First-principles data

4H-SiC, vanadium incorporated on the silicon sublattice neighboring phosphorus incorporated on the silicon sublattice, 4H, charge state 0, S = 1, kk configuration on the Si sublattice, approx. C1 symmetry | DFT-HSE06 | net spin on all the C atoms: 0.01 electrons | net spin on all the P atoms: 0.01 electrons | net spin on all the Si atoms: 0.10 electrons | net spin on all the V atoms: 1.87 electrons
diamond (C), substitutional sodium (Na(C)), charge state -2, total spin 1/2, approximate point group C3v | DFT-HSE06 | net spin on all the C atoms: 0.95 electrons | net spin on all the Na atoms: 0.05 electrons